{"compound": "SrLaAu₂P₂", "space_group": "P3̄m1, #164", "system": "under uniaxial strain of -3.6% in the [112̄0] direction", "method": "DFT-r2SCAN", "lowest zone-centre optic mode frequency (negative when imaginary) [cm-1]": 63.35}